Calculated properties

a mean-field microkinetic model on r²SCAN+rVV10//rev-vdW-DF2 (worse than guessing on published processes) run on thermal ALD of MoSi2 on Mo/Si-terminated tetragonal MoSi2(110) from MoOCl4, then SiH2I2, doses: 10 Pa for 2 s then 100 Pa for 10 s, with 5 s purges (remark: this model missed its lab check; some by-products' volatility is assumed; no growth of MoSi2, with solid SiO2 favoured; that may be false, as this functional puts deposition too far uphill) finished: net GPC (Mo, 400 °C) = 0.00 atoms/nm², net GPC (Si, 400 °C) = 0.00 atoms/nm²